Simulation summary

## monoclinic ordered In0.5Al0.5N in Cm, carbon at the nitrogen position (site 4 of 6), site fraction 1/18
revPBE+D3(BJ) results
remark: doubtful: it includes the strain energy of another functional's geometry
ΔE_sub: 3.84 eV